Simulation summary

WC run on Ag6AuPd (P4/mmm) finished: density of states within about 0.2 eV of the Fermi level = 0.235 states/eV per atom